Calculated properties

Calculations on AuPt₂ (100) (I4/mmm) (5.6 Å film) with v2-sregTM yield a work function of 5.33 eV.
With DFT-PBEsol, we obtain for tungsten digermanide (101) (I4/mmm) (9.2 Å film) a work function of 4.81 eV.
Calculations on the (110) surface of CaZnIn4 (Cmcm) (4.3 Å film) with DFT-PBEsol yield a work function of 3.97 eV.
Calculations on a nanosheet of GaNi₃Te₂ (P6₃/mmc) (4 layers) with DFT (LDA) yield a work function of 4.36 eV.
Calculations on Cu₃Rh (100) (I4/mmm) (5.5 Å film) with DFT-r2SCAN yield a work function of 4.77 eV.
With DFT-HSE06, we obtain for a (001) surface slab of Ag₄Au₃ (about 12 Å thick, with Cd for the outermost Ag) a work function of 4.21 eV.
With DFT-PBEsol, we obtain for Sc₄SiPS₂ (100) (I-4m2) (10.5 Å film) a work function of 3.75 eV.
With GAM, we obtain for the (001) surface of TiMnSb (P4/nmm) (12.1 Å film) a work function of 3.41 eV.
Calculations on a (110) surface slab of SnAu (about 15 Å thick) with DFT (LDA) yield a work function of 4.55 eV.
Calculations on NiPd (001) (C2/m) (4.3 Å film) with WC yield a work function of 5.12 eV.
With DFT-PBEsol, we obtain for GaVO₃ (010) (Cmcm) (18.1 Å film) (remark: not the ground state) a work function of 3.34 eV.
Calculations on the (101) surface of Rh2Co3 (I4/mmm) (10.3 Å film) with DFT-r2SCAN (remark: doubtful) yield a work function of 4.57 eV.
With r2SCAN+SOC, we obtain for ZnBa (11-20) (P6₃/mmc) (11.5 Å film) a work function of 2.58 eV.
With DFT-PBEsol, we obtain for NbCs₂Cl₄I₂ (100) (I4/mmm) (15.4 Å film) a work function of 4.29 eV.
With DFT-PBEsol, we obtain for a (10-11) surface slab of In₂Ti₃ (about 8 Å thick ({411} on the underlying cubic axes), with Cd for the outermost In) a work function of 4.12 eV.
With BEEF-vdW, we obtain for the (11-20) surface of Mg4Pd2GaAl (P-6m2) (4.4 Å film) a work function of 3.99 eV.
Calculations on the (100) surface of BaMgAu (P4/nmm) (13.4 Å film) with DFT-r2SCAN yield a work function of 2.80 eV.
With DFT-PBEsol, we obtain for Pt₂GeBi (010) (Pbcm) (10.9 Å film) a work function of 4.39 eV.
With DFT-PBEsol, we obtain for Al₈Ru (001) (I4/mmm) (7.8 Å film) a work function of 4.43 eV.
With optPBE-vdW, we obtain for orthorhombic lanthanum titanium trioxide (100) (Pnma) (11.2 Å film) a work function of 3.03 eV.
Calculations on InCuAg₄ (11-20) (P3m1) (4.4 Å film) with HSE12 (remark: doubtful) yield a work function of 4.36 eV.
With r2SCAN+D3(BJ), we obtain for a nanosheet of MoTaS₄ (Pc) (2 layers) a work function of 6.15 eV.
With DFT-PBEsol, we obtain for a (110) surface slab of AlHf (about 12 Å thick, with Zr for the outermost Hf) a work function of 3.10 eV.
With DFT-PBEsol, we obtain for the (010) surface of MoAs2 (C2/m) (4.9 Å film) a work function of 4.76 eV.